Computed values

Task: estimate the r2SCAN result for intermetallic LaNiBi2 (space group P4/nmm) (face: (1 1 1)).
Answer: share of the equilibrium shape on {111} 9 %